Simulation summary

Task: estimate the HSE12s+SOC result for Tl4InBr5 (space group I4/m).
Answer: computed VBM–CBM gap 2.32 eV

Task: estimate the HSE06 result for intermetallic Ti5AlPb2(101) (space group I4/mcm) (4.6 Å film).
Answer: computed VBM–CBM gap 0.00 eV